O-site F in amorphous In-Ga mixed oxide ([In]:[Ga] = 3:1), E_F = CBM, chemical-potential references ½F2, ½O2 / r2SCAN (remark: a learned potential made the glass; not checked against measurements; some sites trap no further electrons) / SD of E_form over sites (charge state +1): 0.39 eV